Calculated properties

| compound | space group | system | functional | density of states within about 0.4 eV of the Fermi level [states/eV per atom] |
|---|---|---|---|---|
| Ir2CuPd | F222, No. 22 | - | HSE06 hybrid DFT | 0.565 |
| Hf2TiNi4Ge4 | Immm | neutral Ni-on-Ge antisite (9-fold site), 33-atom cell | r²SCAN+rVV10 | 0.502 |